Computed values

[PBEsol] α-B6O, -4.5% uniaxial strain along [0001]: calculated bandgap = 1.91 eV